Simulation summary

L12 Au₃Cu | PBEsol | calculated band-gap energy 0.00 eV; vs measured: band gap 0 eV (ordered L1_2, metallic, no gap)
In₃P₂As(100) surface [C2, monoclinic], 6.3 Å film | HSE06 | calculated band-gap energy 1.24 eV
Ag₂Cu₇ [R-3, rhombohedral] | PBEsol | calculated band-gap energy 0.00 eV
BaSr₄Ca₈(110) surface [C2/m, monoclinic], 15.5 Å film | HSE12 | calculated band-gap energy 0.00 eV
dirubidium oxide, (10-10)-oriented film, about 14 Å thick, with Cs for the outermost Rb | LDA | calculated band-gap energy 0.17 eV
Sc₆Zr₂Ag, (10-10)-oriented film, about 15 Å thick (on the ordered crystal's own axes) | HSE06 | calculated band-gap energy 0.00 eV
cadmium(II) bromide [P6₃mc, hexagonal], nanosheet, 1 layer | GW (G₀W₀@r2SCAN) | calculated band-gap energy 6.04 eV; vs measured: bulk CdBr2 (R-3m): band gap 4.5 eV
Ta2NbMo3 [P4/mmm], (110) surface, 6.8 Å film | HISS | calculated band-gap energy 0.00 eV
RuPt2 [I4/mmm] | rev-vdW-DF2 | calculated band-gap energy 0.00 eV
Ba2SrZn3O6 [C2] | HSE06 | calculated band-gap energy 3.91 eV
Ir3Pt [R-3m], (11-20) surface, 4.1 Å film | r2SCAN | calculated band-gap energy 0.00 eV
Ru₂Sn₃Pb [Fmm2, orthorhombic] | HSE06 | calculated band-gap energy 0.00 eV